First-principles data

Formula & Space group & Case & expt. & Method & Remark & Result \\
\hline
CaCoCuGe2 & I-4m2 & neutral Ge antisite on the Co site (Ge_Co), relative to the pure elements, supercell of 25 atoms & - & PET-OMat-S (machine-learned potential) & - & E_f 0.27 eV \\
Sb3AsS6 & - & isolated sheet & - & GGA-PBEsol & doubtful & ionisation energy 5.41 eV \\
K3TiNb2O9 & P-3m1 & - & - & mBEEF & - & DOS within ~0.4 eV of EF 0.387 states/eV per atom \\
cadmium silicon phosphide chalcopyrite & - & Pt-for-Cd substitution (Pt_Cd), site fraction 1/10 & undoped CdSiP2 (chalcopyrite, I-42d): band gap 2.2 eV (0 K) & DD-r²SCANH & - & theoretical widest DOS gap near the Fermi level EF 1.147 eV; theoretical E_LUMO − E_HOMO 1.147 eV \\
(11-20) KYO2 surface & P63/mmc & d_slab = 8.6 Å & - & GGA-PBEsol & - & conduction band minimum below the vacuum level 1.03 eV \\
(100) GaAl4As5 surface & I-4m2 & d_slab = 4.0 Å & - & HSE & - & theoretical bandgap 2.56 eV \\
MgSn3O4 & C2/m & - & - & rVV10 & - & V/N 18.5 A^3/atom \\
Cd4Zn3Te7 & R3m & Tl-for-Cd substitution (Tl_Cd) (site 1 of 4), site fraction 1/12 & - & GGA-PBEsol & - & substitution energy 1.15 eV \\